Computed values

Formula	Space group	Case	Theory	Result
trigonal GeO$_8$Si$_2$Sn	P3	external pressure of 4 GPa	optB88-vdW	hole mass (harmonic mean over directions) 1.978 m_e
Ge2Sb2Te5	P-1	-	PET-MAD-S 1.6 (machine-learned potential)	volume 31.7 Å³ per atom